DFT results

compound  space group  functional  calculated band gap Eg [eV]
trigonal Cl2SeSn2  P-3m1  DFT-HSE06  1.50